Task: estimate the DFT-r2SCAN result for CuHg2BS4 [I-4].
Answer: threshold energy for strong absorption (10 per micrometer) 1.838 eV, reflectance (589 nm) 34.16 %, index of refraction at 589 nm 3.566, k (589 nm) 0.905, index of refraction at 193 nm 2.019 and k (193 nm) 1.622

Q: What does MS0 give for BiNbO4 [Cmc21]?
A: The threshold energy for strong absorption (10 per micrometer) is 3.572 eV, the reflectance (589 nm) is 20.47 %, the index of refraction at 589 nm is 2.653, the k (589 nm) is 0.000, the index of refraction at 193 nm is 1.856 and the k (193 nm) is 1.757.

Q: What does MS2 give for delafossite CuScO2 [R-3m]?
A: The threshold energy for strong absorption (10 per micrometer) is 2.451 eV, the reflectance (589 nm) is 22.76 %, the index of refraction at 589 nm is 2.825, the k (589 nm) is 0.006, the index of refraction at 193 nm is 2.046 and the k (193 nm) is 1.108.

Task: estimate the sX-LDA result for ordered AlSb0.5As0.5 [Cmmm] (3/3 superlattice).
Answer: threshold energy for strong absorption (10 per micrometer) 2.652 eV, reflectance (589 nm) 31.96 %, index of refraction at 589 nm 3.599, k (589 nm) 0.087, index of refraction at 193 nm 1.005 and k (193 nm) 2.447

Q: What does HSE12s give for CsLaCdS3 [Cmcm]?
A: The threshold energy for strong absorption (10 per micrometer) is 4.242 eV, the reflectance (589 nm) is 14.19 %, the index of refraction at 589 nm is 2.209, the k (589 nm) is 0.000, the index of refraction at 193 nm is 2.071 and the k (193 nm) is 1.327.

Q: What does DFT-r2SCAN give for GeSeS [Pmmn] (4 + 4 superlattice)?
A: The threshold energy for strong absorption (10 per micrometer) is 3.159 eV, the reflectance (589 nm) is 23.55 %, the index of refraction at 589 nm is 2.874, the k (589 nm) is 0.171, the index of refraction at 193 nm is 2.211 and the k (193 nm) is 1.881.

Task: estimate the DFT-PBEsol result for LaLuK2F8 [P4/mmm] (1 + 1 superlattice).
Answer: threshold energy for strong absorption (10 per micrometer) 7.365 eV, reflectance (589 nm) 5.024 %, index of refraction at 589 nm 1.578, k (589 nm) 0.000, index of refraction at 193 nm 1.796 and k (193 nm) 0.000

Q: What does HSE06+D3(BJ) give for HfZrSn2S8 [P21/m] (2 + 2 superlattice)?
A: The threshold energy for strong absorption (10 per micrometer) is 2.346 eV, the reflectance (589 nm) is 28.12 %, the index of refraction at 589 nm is 3.236, the k (589 nm) is 0.254, the index of refraction at 193 nm is 3.043 and the k (193 nm) is 1.649.